According to r²SCAN, V_Si with 3 H atoms added, near the interface of Si4O5N2 on Si(001) (at a depth of 3.4 Å in the Si from interface 1) (remark: one site in one model; a nearby site is lower; a lower state of another sort isn't counted; not checked against measurements) has a binding energy (positive if bound) relative to 3 separate atoms of interstitial H 5.5 Å into the Si (Fermi level at the CBM of Si) of 6.46 eV.